amorphous Si3N4 film surface with NH2 and NH site densities of 4.3 and 4.3 nm⁻², respectively, reaction N-H* + BCl3 → N-BCl2* + HCl, supercell area 1.16 nm², p_gas = 10 Pa by transition-state theory on HSE06-D3(BJ)//r2SCAN+rVV10 (remark: r2SCAN+rVV10 missed its lab check on sticking probabilities; includes a surface proton's move; its edge-sharing tetrahedra may be unusually reactive; one patch of a glass that a learned potential made; the slab has a lower form) → activation energy for reaction out of the adsorbed state from the Arrhenius equation at 250 °C 0.47 eV, common logarithm of the forward reaction rate coefficient (per second, from the adsorbed state) at 250 °C 7.5
amorphous SiO2 surface with an OH density of 4.1 nm⁻², reaction O-H* + AlCl3 → O-AlCl2* + HCl, supercell area 1.45 nm², p_gas = 10 Pa by transition-state theory on r2SCAN+rVV10 (remark: this method missed its lab check on sticking probabilities; one patch of a glass that a learned potential made; the adsorbed and transition states count from slightly different forms of the surface; the slab has a lower form) → activation energy for reaction out of the adsorbed state from the Arrhenius equation at 250 °C 0.58 eV, log10 of the first-order pre-exponential factor for reaction of the adsorbed species in s⁻¹ at 250 °C 11.8, common logarithm of the forward reaction rate coefficient (per second, from the adsorbed state) at 250 °C 6.2
bare W(110), reaction Ta(NMe2)5 → Ta(NMe2)4* + NMe2* (Ta(NMe2)5 = pentakis(dimethylamido)tantalum) at a full inhibitor layer of bis(dimethylamino)dimethylsilane (bound by SiMe2(NMe2)2 → SiC4H12N* + C2H6N*; 1.3 per nm²), less one molecule per cell,, 1.48 nm² cell, gas at 10 Pa by transition-state theory on optB88-vdW//r2SCAN+rVV10 (remark: not checked against measurements; its electronic state is in doubt; with estimated vibrations) → activation energy for reaction out of the adsorbed state from the Arrhenius equation at 250 °C 1.17 eV, common logarithm of the forward reaction rate coefficient (per second, from the adsorbed state) at 250 °C -1.7
amorphous HfO2 surface with an OH density of 6.7 nm⁻², reaction O-H* + Hf(NMe2)4 → O-Hf(NMe2)3* + HNMe2 (Hf(NMe2)4 = tetrakis(dimethylamido)hafnium) at a full inhibitor layer of trichloro(propyl)silane (bound by Si(nPr)Cl3 + H* → SiC3H7Cl2* + HCl; 2.5 per nm²), less one molecule per cell,, supercell area 1.19 nm², p_gas = 10 Pa by transition-state theory on rev-vdW-DF2//r2SCAN+rVV10 (remark: not checked against measurements; a surface atom is drawn up, over an unknown barrier; from a constrained structure, not a true saddle; one patch of a glass that a learned potential made; the top may be a constrained point on the way into the layer; with estimated vibrations) → activation energy for reaction out of the adsorbed state from the Arrhenius equation at 250 °C 1.10 eV, common logarithm of the forward reaction rate coefficient (per second, from the adsorbed state) at 250 °C -0.7, lg(k_rev/s⁻¹), T = 250 °C 3.1, lg of the reactive collision probability at the surface at 250 °C -13.0
bare ruthenium(0001), reaction Ru(tmm)(CO)3 → C7H5O3Ru* + H* (by C-H scission; Ru(tmm)(CO)3 = tricarbonyl(trimethylenemethane)ruthenium), supercell area 1.01 nm², p_gas = 10 Pa by transition-state theory on r2SCAN+rVV10 (remark: this method missed its lab check on sticking probabilities; the adsorbed molecule has a nearly broken bond; with estimated vibrations) → activation energy for reaction out of the adsorbed state from the Arrhenius equation at 250 °C 0.63 eV, log10 of the first-order pre-exponential factor for reaction of the adsorbed species in s⁻¹ at 250 °C 13.8, common logarithm of the forward reaction rate coefficient (per second, from the adsorbed state) at 250 °C 7.7
bare copper(111), reaction Hthd → thd* + H* (by O-H scission; Hthd = 2,2,6,6-tetramethyl-3,5-heptanedione (enol)), supercell area 1.48 nm², p_gas = 10 Pa by transition-state theory on rev-vdW-DF2//r2SCAN+rVV10 (remark: this method missed its lab check on sticking probabilities) → activation energy for reaction out of the adsorbed state from the Arrhenius equation at 250 °C 0.98 eV, common logarithm of the forward reaction rate coefficient (per second, from the adsorbed state) at 250 °C 3.8, lg(k_rev/s⁻¹), T = 250 °C 4.6, lg of the reactive collision probability at the surface at 250 °C -7.3
amorphous Al2O3 with 7.2 OH per nm², reaction O-H* + MoOCl4 → O-MoOCl3* + HCl at a full inhibitor layer of acetylacetone (enol) (bound by Hacac + OH* → C5H7O2* + H2O; 3.6 per nm²), 1.11 nm² cell, gas at 10 Pa by transition-state theory on HSE06-D3(BJ)//r2SCAN+rVV10 (remark: not checked against measurements; from a constrained structure, not a true saddle; one patch of a glass that a learned potential made; the adsorbed precursor is ionized, so this holds only at about one per cell; the slab has a lower form; with estimated vibrations) → activation energy for reaction out of the adsorbed state from the Arrhenius equation at 400 °C 2.06 eV, common logarithm of the forward reaction rate coefficient (per second, from the adsorbed state) at 400 °C -3.2
clean TiN(100), reaction [C4H7O]* + Ru(tmm)(CO)3 → [C4H7O]Ru(tmm)(CO)2* + CO (Ru(tmm)(CO)3 = tricarbonyl(trimethylenemethane)ruthenium) at a full inhibitor layer of butanal (bound by butanal → C4H7O* + ½ H2; 5.6 per nm²), supercell area 1.78 nm², p_gas = 10 Pa by transition-state theory on rev-vdW-DF2//r2SCAN+rVV10 (remark: not checked against measurements; an unconfirmed saddle; its electronic state is in doubt; with estimated vibrations) → activation energy for reaction out of the adsorbed state from the Arrhenius equation at 250 °C 3.07 eV, common logarithm of the forward reaction rate coefficient (per second, from the adsorbed state) at 250 °C -18.3
Si(100)-(2×1), with one Cl on each dimer atom, reaction Cl* + GeH4 → H* + GeH3Cl, 1.18 nm² cell, gas at 10 Pa by transition-state theory on HSE06-D3(BJ)//r2SCAN+rVV10 (remark: r2SCAN+rVV10 missed its lab check on sticking probabilities) → activation energy for reaction out of the adsorbed state from the Arrhenius equation at 250 °C 1.58 eV, common logarithm of the forward reaction rate coefficient (per second, from the adsorbed state) at 250 °C -4.2, lg(k_rev/s⁻¹), T = 250 °C 1.3, lg of the reactive collision probability at the surface at 250 °C -16.8